Calculated properties

We ran PBE on an isolated sheet of W₃SeS₅ (remark: doubtful: it includes the strain energy of another functional's geometry) and found that its E_mix (reference: WSe₂ and WS₂ sheets of the same type) is -0.057 meV/atom. When the (001) surface of Sc2AlN3 in I4/mmm (6.5 Å film) is calculated with LDA (remark: doubtful: it includes the strain energy of another functional's geometry), the γ_surf is 1.3 J/m². We ran PBE+D3(BJ) on an isolated sheet of Ga₃Te₂Se in Cm, no. 8 (1L) (remark: doubtful) and found that its IP is 5.2 eV. When a neutral Sc vacancy (site 2 of 3) in InScN2 in Cm (36-atom cell, from the pure elements) is calculated with r²SCAN+D3(BJ)-ATM (remark: doubtful: it includes the strain energy of another functional's geometry), the ΔEf is 10.5 eV. As measured, C (diamond, Fd-3m) has a band gap of 5.4 eV (298 K). When BC8 carbon is calculated with PBE, the calculated largest energy gap near the Fermi level is 2.471 eV and the calculated HOMO-LUMO energy gap ΔEHL is 2.471 eV. As measured, HGaO2 (α, orthorhombic, Pnma) has an optical gap of 5.27 eV (direct allowed, sol-gel film on quartz annealed at 300 C, UV-VIS absorption). When the (010) diaspore-type HGaO₂ surface (7.4 Å thick film) is calculated with HSE06@PBE, the calculated minimum direct energy gap is 4.328 eV. We ran PBE+D3 on the (101̄0) Mg₂CdO₃ surface in P3̄m1, no. 164 (8.1 Å thick film) (remark: doubtful: it includes the strain energy of another functional's geometry) and found that its γ_surf is 2.5 J/m². We ran LDA on the (010) NbWMo surface in Fmm2, no. 42 (4.5 Å thick film) and found that its near-Fermi-level density of states (DOS, window half-width ≈ 0.2 eV) is 1.039 states/eV per atom. We ran revPBE on the (112̄0) ordered Sc₀.₅Al₀.₅N surface in P3m1, no. 156 (6.7 Å thick film) and found that its conduction band minimum below the vacuum level is 2.0 eV. We ran r2SCAN on an isolated sheet of Si₃H and found that its IP is 5.0 eV. We ran PBE+D3(BJ) on Ti₃F₆Br₂Cl₄ in C2/m, no. 12 (remark: doubtful: the cell and its end members may not have kept one structure) and found that its energy of mixing ΔE_mix (reference states: TiF₂Cl₂ and TiF₂Br₂, both in space group Cmmm) is 0.185 meV/atom. We ran PBE on a neutral Pd vacancy (next to 3 Au, 2 In, 3 Pd and 3 Sn) in Pd3AuInSn in P3m1 (36-atom cell, from the pure elements) and found that its ΔEf is 0.6 eV.